{"compound": "Sn2TaSe4Te2", "space_group": "C2/m, #12", "system": "+1% biaxial (001) strain at constant perpendicular cell length", "method": "optB86b-vdW", "density of states within about 0.2 eV of the Fermi energy [states/eV per atom]": 0.519}
{"compound": "Al3PAs2", "space_group": "P3m1", "method": "PET-OMAD-S (machine-learned potential)", "min. optical phonon freq. at Γ (imag. as negative) [cm^-1]": 60.00, "orientation-averaged phonon thermal conductivity at 300 K [W/mK]": 43.98, "κ_L (⊥ c, 300 K) [W/mK]": 48.84, "κ_L along the c axis at 300 K [W/mK]": 34.26, "isotropic average of the lattice thermal conductivity tensor at 300 K in the absence of isotopic disorder [W/mK]": 43.98}
{"compound": "TiNiIn5", "space_group": "P4/mmm", "method": "PBEsol", "volume [A^3/atom]": 19.9}
{"compound": "Ni-Au-Cu compound Ni2AuCu", "space_group": "Cmmm, #65", "method": "HSE06", "density of states within about 0.2 eV of the Fermi energy [states/eV per atom]": 0.237, "near-E_F spin polarization [%]": -17.44, "largest local spin magnetic moment μ_spin [Bohr magnetons]": 0.961}
{"compound": "Y6InBiO2", "space_group": "Fm-3m", "method": "HSE12s", "theoretical E_gap [eV]": 0.00}
{"compound": "tin zinc oxide Sn3ZnO4", "space_group": "Amm2, #38", "method": "HSE06+D3", "largest Zn–ligand distance in the first coordination shell [Å]": 2.024}
{"compound": "SbAlPAs", "space_group": "P-4m2, #115", "method": "rMS-RPBEl", "volume [A^3/atom]": 26.6}
{"compound": "lithium titanium chloride Li2TiCl6", "space_group": "R-3, #148", "method": "rVV10", "C13 [GPa]": 7.48, "C33 [GPa]": 30.05, "C44 [GPa]": 6.36, "ν_VRH": 0.268}